DFT results

Ti2TaSb in P42/mmc, #131, hafnium atom occupying a tantalum lattice site, substitution level 1/8
functional: optB88-vdW
density of states within about 0.4 eV of the Fermi level: 1.313 states/eV per atom

Hf4ZnGeC2 in P-6m2, #187
functional: HSE06 hybrid DFT
density of states within about 0.4 eV of the Fermi level: 0.297 states/eV per atom

SrRhGe3 in I4mm, neutral Sr vacancy, 25-atom cell
functional: DFT-LDA
density of states within about 0.4 eV of the Fermi level: 0.471 states/eV per atom

L12 Fe3Ga, cadmium atom occupying a gallium lattice site, substitution level 1/8
functional: r2SCAN meta-GGA
density of states within about 0.4 eV of the Fermi level: 0.510 states/eV per atom
spin polarisation near the Fermi level: -49.48 %
net spin moment of the cell: 58.84 μB
largest spin moment on one atom: 2.650 μB

TiSn2TaS8, neutral sulfur vacancy (next to 2 Sn and 1 Ti) in a sheet, 36-atom supercell
functional: HSE06 hybrid DFT
density of states within about 0.4 eV of the Fermi level: 0.094 states/eV per atom

MgYPd2 in P4/mmm, #123, neutral magnesium vacancy, 32-atom supercell
functional: DFT (PBEsol)
density of states within about 0.4 eV of the Fermi level: 0.416 states/eV per atom

Ti2TaNbC4 in I4/mmm, neutral C vacancy (next to 1 Nb, 1 Ta and 4 Ti), 32-atom cell
functional: DFT (PBEsol)
density of states within about 0.4 eV of the Fermi level: 0.308 states/eV per atom

LaRhAl5 in P4/mmm, neutral La-on-Rh antisite, 28-atom cell
functional: HSE06 hybrid DFT
remark: doubtful: a label or description may not fit the structure that was computed
density of states within about 0.4 eV of the Fermi level: 0.366 states/eV per atom

Sb3Te2 in R-3m, neutral Te vacancy, 65-atom cell
functional: SOGGA
density of states within about 0.4 eV of the Fermi level: 0.489 states/eV per atom

Sr3Pd7In2 in C2/m, #12
functional: DFT (PBEsol)
density of states within about 0.4 eV of the Fermi level: 0.430 states/eV per atom

Ti2NbB4 in Immm
functional: HISS
density of states within about 0.4 eV of the Fermi level: 0.204 states/eV per atom

NbCoP in Pnma, #62
functional: vdW-DF-cx
density of states within about 0.4 eV of the Fermi level: 0.724 states/eV per atom

Ba2In4GeSn3 in P-4m2, #115, neutral indium vacancy (site 3 of 3), 30-atom supercell
functional: HSE06 hybrid DFT
density of states within about 0.4 eV of the Fermi level: 0.322 states/eV per atom

Sc5Hf3N8 in R-3m, Cl substituting for N (next to 2 Hf and 4 Sc), 1 in 16
functional: vdW-DF3-opt1
density of states within about 0.4 eV of the Fermi level: 0.245 states/eV per atom

TiVAl2 in P4/mmm, #123, hafnium atom occupying a titanium lattice site, substitution level 1/9
functional: TM
density of states within about 0.4 eV of the Fermi level: 0.754 states/eV per atom

V2MoB6 in P6/mmm, #191
functional: r2SCAN+SOC
density of states within about 0.4 eV of the Fermi level: 0.385 states/eV per atom

AgCu19 in P-1, #2, lithium atom occupying a copper lattice site (site 9 of 10), substitution level 1/38
functional: HSE06 hybrid DFT
density of states within about 0.4 eV of the Fermi level: 0.229 states/eV per atom

Sr2Pd4Ga3Al in P-4m2, #115
functional: rVV10
density of states within about 0.4 eV of the Fermi level: 0.532 states/eV per atom

La6PtMg2 in P-62m, #189
functional: DFT (PBEsol)
density of states within about 0.4 eV of the Fermi level: 1.204 states/eV per atom

Ti3WMo2B4 in Amm2, #38, neutral molybdenum antisite on the titanium site (10-fold site), 30-atom supercell
functional: HSE06 hybrid DFT
density of states within about 0.4 eV of the Fermi level: 0.222 states/eV per atom

Nb2MoS5Se in Cm, #8
functional: rVV10
density of states within about 0.4 eV of the Fermi level: 0.659 states/eV per atom
shear modulus (Hill average): 28.93 GPa
Young's modulus (Hill average): 73.27 GPa
highest zone-centre vibration of the computed cell: 366.6 cm⁻¹
Poisson's ratio (Hill average): 0.266

PtCuAl in P-3m1, Pd substituting for Pt, 1 in 12
functional: OFR2
density of states within about 0.4 eV of the Fermi level: 0.339 states/eV per atom

YAuSi in Pnma, #62
functional: WC
density of states within about 0.4 eV of the Fermi level: 0.413 states/eV per atom

Au6Ag2Ge in Cmmm, #65
functional: r2SCAN+SOC
remark: doubtful: the cell's symmetry or starting geometry may have kept it from a lower structure
density of states within about 0.4 eV of the Fermi level: 0.328 states/eV per atom

SrCaAuAl in Amm2, #38, neutral aluminum antisite on the strontium site, 24-atom supercell
functional: HISS
density of states within about 0.4 eV of the Fermi level: 0.509 states/eV per atom

hexagonal ZrO in P-62m, Pt substituting for Zr (3-fold site), 11.1% Pt
functional: DFT-LDA
density of states within about 0.4 eV of the Fermi level: 0.270 states/eV per atom

CaLa2Ni4Ga2 in C2/m, #12, manganese atom occupying a nickel lattice site (4-fold site), substitution level 1/12
functional: SOGGA
density of states within about 0.4 eV of the Fermi level: 0.704 states/eV per atom
spin polarisation near the Fermi level: -5.23 %
net spin moment of the cell: 3.221 μB
largest spin moment on one atom: 3.163 μB

BaCaPt2Ga2 in P-3m1, #164
functional: HSE06 hybrid DFT
density of states within about 0.4 eV of the Fermi level: 0.492 states/eV per atom

LaInAl in P31m, #157
functional: DFT-LDA
density of states within about 0.4 eV of the Fermi level: 0.614 states/eV per atom

delta-AuSn, yttrium atom occupying a tin lattice site, with 6.25% yttrium
functional: DFT (PBEsol)
density of states within about 0.4 eV of the Fermi level: 0.357 states/eV per atom

LaY2In3 in P4/mmm, #123
functional: r2SCAN meta-GGA
density of states within about 0.4 eV of the Fermi level: 0.558 states/eV per atom

PtTe in R-3m, Se substituting for Pt, 1 in 14
functional: mBEEF
density of states within about 0.4 eV of the Fermi level: 0.451 states/eV per atom